Calculated properties

- Cu at the (101̄2)[12̄10] symmetric tilt grain boundary in hcp Ru, solute in place of Ru, solute density per area 1.46 nm⁻²: r2SCAN min. Cu-Ru interatomic distance, d_min 2.52 Å, Bader charge of the Cu solute 0.03 e, additional expansion perpendicular to the boundary plane vs. the clean boundary -0.04 Å